Simulation summary

Formula; Space group; Case; Functional; Remark; Highest zone-center phonon frequency [cm⁻¹]
GaAlS3; Cc; +0.5% uniaxial strain along [001]; r²SCAN; without LO-TO splitting; 502
NbTe2Br2; P-1, #2; +4.5% biaxial strain in the (001) plane, other dimensions held; r2SCAN+D3(BJ); without LO-TO splitting; 259